RPBE predicts that a single Si adatom on C49 HfSi$_{2}$(001) with mixed Hf/Si termination (unreconstructed surface) (remark: not checked against measurements; this ideal face wouldn't be stable in equilibrium) has an effective formation energy (against the bulk, stoichiometric crystal at 300 °C) of -0.58 eV.

GGA-PBEsol gives the Si vacancy on Si/Ti-terminated Mn5Si3-type Ti5Si3(10-11) (ideal cut, lowest-energy termination) (remark: not checked against measurements; uses lower magnetic states in which it wasn't relaxed) an effective formation energy (against the bulk, stoichiometric crystal at 300 °C) of 0.30 eV.

GGA-PBEsol predicts that the point defect Ru$_\text{i}$ in ruthenium silicide (Ru$_{2}$Si) (Pnma, No. 62) (remark: not checked against measurements; its lowest form is Ru on Si's site plus Si interstitial) has an effective formation energy (stoichiometric crystal at 300 °C) of 3.64 eV and a binding energy (positive if they attract) (Ru on Si's site and Si interstitial) of 0.53 eV.

GGA-PBEsol predicts that the Si monovacancy on C49 TiSi$_{2}$(110) with Si termination (top atoms rearranged into the most stable geometry found in the bulk-terminated surface cell) (remark: not checked against measurements; its lowest form is 2 × Si vacancy plus Si adatom; uses lower magnetic states in which it wasn't relaxed; another, rearranged cut of this plane is lower; this form of the face wouldn't be stable in equilibrium) has an effective formation energy (against the bulk, stoichiometric crystal at 300 °C) of -0.24 eV.

r²SCAN predicts that Si vacancy in VSi2 (P6222) (remark: this method missed its lab check on diffusion in compounds) has an effective formation energy (stoichiometric crystal at 300 °C) of 2.16 eV.

RPBE gives the Si atom adsorbed on the Si termination of CuAl$_{2}$-type Ta$_{2}$Si(211) (unreconstructed surface) (remark: not checked against measurements; another, rearranged cut of this plane is lower; this ideal face wouldn't be stable in equilibrium) an effective formation energy (against the bulk, stoichiometric crystal at 300 °C) of -0.48 eV.

RPBE gives V_Al on Al-terminated C2/m CuAl(110) (ideal bulk cut, most stable termination, unit cell with β = 125°) (remark: not checked against measurements; a lower form of the defect may exist; this ideal face wouldn't be stable in equilibrium) an effective formation energy (against the bulk, stoichiometric crystal at 300 °C) of 0.22 eV.

RPBE predicts that the Al vacancy on Al-terminated D513 Cu2Al3(0001) (top atoms rearranged into the most stable geometry found in the bulk-terminated surface cell) (remark: not checked against measurements; this form of the face wouldn't be stable in equilibrium) has an effective formation energy (against the bulk, stoichiometric crystal at 300 °C) of 0.77 eV.

RPBE gives Ni on Al's site paired with one Al vacancy in Ni-Al compound Ni$_{2}$Al$_{3}$ (P$\bar{3}$m1, No. 164) (remark: the same calculation in r2SCAN missed its lab check on diffusion in compounds; its lowest form is Ni vacancy plus 2 × Ni on Al's site) an effective formation energy (stoichiometric crystal at 300 °C) of 4.61 eV.

GGA-PBEsol predicts that the Si vacancy on Ir/Si-terminated MnP-type IrSi(010) (ideal cut) (remark: not checked against measurements; the perfect crystal would probably distort at 0 K; this ideal face wouldn't be stable in equilibrium; the crystal distorts easily, so it may depend on the cell; may not be converged with the cell's size) has an effective formation energy (against the bulk, stoichiometric crystal at 300 °C) of 0.67 eV.

RPBE gives a single rhodium atom adsorbed on the aluminum-terminated (100) face of RhAl in the CsCl structure (bulk-truncated surface, most stable termination) (remark: not checked against measurements; uses lower magnetic states in which it wasn't relaxed; this ideal face wouldn't be stable in equilibrium) an effective formation energy (against the bulk, stoichiometric crystal at 300 °C) of -0.46 eV.

GGA-PBEsol predicts that the Al adatom on Al-terminated fluorite PtAl2(111) (bulk-truncated surface, most stable termination) (remark: not checked against measurements) has an effective formation energy (against the bulk, stoichiometric crystal at 300 °C) of 0.25 eV.